Computed values

Q: What does DFT-PBEsol give for the (001) AuBiAs surface in P2_13 (d_slab = 6.6 Å)?
A: The electron affinity is 4.41 eV.

Task: estimate the DFT-r2SCAN result for the (100) surface of BaAl2Te4 in P4/nbm (12.7 Å film).
Answer: electron affinity 3.46 eV